Simulation summary

amorphous InGaZnO_x (In/Ga/Zn molar ratio 3/1/2), Zn atom (bonded to 4 O; 3.24 Å from the defect) at interstitial H (charge -1; as H on metal; nearest metals Ga at 1.6 Å, Zn at 2.1 Å, In at 3.1 Å, Zn at 3.2 Å and In at 3.3 Å) / r²SCAN (remark: such values missed their lab check; a learned potential made the glass; usually not the lowest form at this charge; includes a lasting rearrangement of the glass) / C_Q (e²qQ/h) of ⁶⁷Zn: 25.1 MHz / quadrupolar asymmetry parameter ηQ: 0.26
amorphous InGaZnO4, Zn atom (bonded to 4 O; 3.61 Å from the defect) at an O vacancy holding one H (charge -1; as H on metal; the missing O was bonded to 2 Ga and 1 Zn; nearest metals Ga at 1.6 Å, Zn at 1.6 Å, Ga at 1.9 Å, Zn at 3.6 Å and Ga at 3.8 Å) / r²SCAN (remark: such values missed their lab check; a learned potential made the glass; metals trap two of the electrons, and in HSE06 such forms are almost never as stable as charge +1; includes a lasting rearrangement of the glass) / C_Q (e²qQ/h) of ⁶⁷Zn: 17.2 MHz / quadrupolar asymmetry parameter ηQ: 0.75
amorphous InGaZnO_x (In/Ga/Zn molar ratio 1/3/6), Zn atom (bonded to 4 O at 1.88 to 2.03 Å), defect-free, quenched sample 3 / r²SCAN (remark: such values missed their lab check; a learned potential made the glass) / C_Q (e²qQ/h) of ⁶⁷Zn: 24.4 MHz / quadrupolar asymmetry parameter ηQ: 0.67
amorphous InGaZnO_x (In/Ga/Zn molar ratio 4/2/3), Zn atom (bonded to 4 O; 3.55 Å from the defect) at an O vacancy holding two H (charge 0; as two H on metals; the missing O was bonded to 2 In and 2 Ga; nearest metals Ga at 1.7 Å, Ga at 2.2 Å, In at 2.4 Å, In at 2.4 Å and Zn at 3.6 Å) / HSE06 on r2SCAN geometries (remark: such values missed their lab check; a learned potential made the glass) / C_Q (e²qQ/h) of ⁶⁷Zn: -24.8 MHz
amorphous Ga-Zn oxide (Ga:Zn = 5:1), Zn atom (bonded to 5 O at 1.95 to 2.14 Å), defect-free, quenched sample 2 / r2SCAN with semicore states (remark: such values missed their lab check; a learned potential made the glass) / C_Q (e²qQ/h) of ⁶⁷Zn: 28.7 MHz
amorphous indium zinc oxide with an atomic In:Zn ratio of 1:5, Zn atom (bonded to 4 O; to 5 O without the defect; 2.55 Å from the defect) at an O vacancy (charge +2; the missing O was bonded to 3 In and 2 Zn; nearest metals In at 2.5 Å, In at 2.5 Å, Zn at 2.5 Å, In at 2.6 Å and Zn at 2.7 Å) / HSE06 on r2SCAN geometries (remark: such values missed their lab check; a learned potential made the glass) / C_Q (e²qQ/h) of ⁶⁷Zn: 15.5 MHz
amorphous gallium zinc oxide with an atomic Ga:Zn ratio of 1:5, Zn atom (bonded to 4 O at 1.96 to 2.17 Å), defect-free, quenched sample 1 / r2SCAN with semicore states (remark: such values missed their lab check; a learned potential made the glass; the sign means little, as η is near 1) / C_Q (e²qQ/h) of ⁶⁷Zn: -15.2 MHz
amorphous indium zinc oxide with an atomic In:Zn ratio of 1:2, Zn atom (bonded to 4 O; 3.48 Å from the defect) at an O vacancy (charge 0; the missing O was bonded to 2 In and 2 Zn; nearest metals In at 2.0 Å, Zn at 2.0 Å, Zn at 2.1 Å, In at 2.4 Å and Zn at 3.4 Å) / HSE06 on r2SCAN geometries (remark: such values missed their lab check; a learned potential made the glass; it may ionize in a larger cell) / C_Q (e²qQ/h) of ⁶⁷Zn: 22.5 MHz
amorphous InGaZnO_x (In/Ga/Zn molar ratio 2/1/1), Zn atom (bonded to 5 O at 1.89 to 2.49 Å), defect-free, quenched sample 3 / r²SCAN (remark: such values missed their lab check; a learned potential made the glass) / C_Q (e²qQ/h) of ⁶⁷Zn: -23.7 MHz / quadrupolar asymmetry parameter ηQ: 0.47
amorphous InGaZnO_x (In/Ga/Zn molar ratio 1/1/2), Zn atom (bonded to 4 O; 3.44 Å from the defect) at an O vacancy (charge +2; the missing O was bonded to 1 In and 3 Zn; nearest metals In at 2.1 Å, Zn at 2.3 Å, Zn at 2.5 Å, Zn at 2.8 Å and Ga at 3.4 Å) / r²SCAN (remark: such values missed their lab check; a learned potential made the glass) / C_Q (e²qQ/h) of ⁶⁷Zn: 10.2 MHz / quadrupolar asymmetry parameter ηQ: 0.63
amorphous indium zinc oxide with an atomic In:Zn ratio of 1:3, Zn atom (neighbours O at 1.93, 1.95 and 2.00 Å; H at 1.69 Å; nearest metal Zn at 2.85 Å; 1.69 Å from the defect) at an O vacancy holding one H (charge +1; as H on metal; the missing O was bonded to 2 In and 2 Zn; nearest metals Zn at 1.8 Å, In at 2.2 Å, In at 2.4 Å, Zn at 2.6 Å and Zn at 3.0 Å) / LAK on r2SCAN geometries (remark: such values missed their lab check; a learned potential made the glass) / C_Q (e²qQ/h) of ⁶⁷Zn: -17.6 MHz / quadrupolar asymmetry parameter ηQ: 0.18
amorphous InGaZnO_x (In/Ga/Zn molar ratio 5/1/3), Zn atom (bonded to 4 O; 3.14 Å from the defect) at interstitial H (charge -1; as a hydroxyl; nearest metals Ga at 2.4 Å, Ga at 2.5 Å, In at 2.6 Å, Zn at 3.0 Å and In at 3.1 Å) / r²SCAN (remark: such values missed their lab check; a learned potential made the glass; it may ionize in a larger cell; metals trap two of the electrons, and in HSE06 such forms are almost never as stable as charge +1; includes a lasting rearrangement of the glass) / C_Q (e²qQ/h) of ⁶⁷Zn: 11.7 MHz / quadrupolar asymmetry parameter ηQ: 0.74
amorphous gallium zinc oxide with an atomic Ga:Zn ratio of 2:1, Zn atom (bonded to 4 O; 3.75 Å from the defect) at an O vacancy holding one H (charge +1; as H on metal; the missing O was bonded to 3 Ga; nearest metals Ga at 1.8 Å, Ga at 2.0 Å, Ga at 2.3 Å, Ga at 3.3 Å and Zn at 3.4 Å) / r²SCAN (remark: such values missed their lab check; a learned potential made the glass) / C_Q (e²qQ/h) of ⁶⁷Zn: -9.8 MHz / quadrupolar asymmetry parameter ηQ: 0.04
amorphous In-Ga-Zn oxide (In:Ga:Zn = 2:1:2), Zn atom (bonded to 4 O; 3.50 Å from the defect) at an O vacancy (charge 0; the missing O was bonded to 1 In and 2 Ga; nearest metals Ga at 1.2 Å, In at 1.9 Å, Ga at 2.1 Å, Ga at 3.3 Å and Zn at 3.4 Å) / r²SCAN (remark: such values missed their lab check; a learned potential made the glass; it may ionize in a larger cell) / C_Q (e²qQ/h) of ⁶⁷Zn: 15.6 MHz / quadrupolar asymmetry parameter ηQ: 0.37
amorphous Ga-Zn oxide (Ga:Zn = 1:2), Zn atom (bonded to 4 O at 1.94 to 2.02 Å) (the highest in coupling of 3 such), defect-free, quenched sample 2 / HSE06 on r2SCAN geometries (remark: such values missed their lab check; a learned potential made the glass) / C_Q (e²qQ/h) of ⁶⁷Zn: 20.5 MHz
amorphous Ga-Zn oxide (Ga:Zn = 1:1), Zn atom (bonded to 5 O; 2.84 Å from the defect) at interstitial H (charge +1; as a hydroxyl; nearest metals Ga at 2.3 Å, Zn at 2.3 Å, Ga at 2.4 Å, Ga at 2.6 Å and Zn at 2.8 Å) / LAK on r2SCAN geometries (remark: such values missed their lab check; a learned potential made the glass) / C_Q (e²qQ/h) of ⁶⁷Zn: 23.5 MHz